Calculated properties

[r²SCAN] cubic intermetallic Pt7Au (space group Fm-3m), F in an interstitial position: binding energy of one added F atom = -1.83 eV, volume that one added F atom takes up = 17.4 Å³, change of the cell's net moment with one F atom added = 0.00 μB